First-principles data

Y at the (10-12)[1-210] symmetric tilt grain boundary in hcp Ru, substituting for Ru 3.4 Å from the boundary plane, one solute atom per 0.69 nm²
functional: r²SCAN
remark: this method missed its lab check
segregation energy from a substitutional site in bulk Ru (negative if bound): -1.01 eV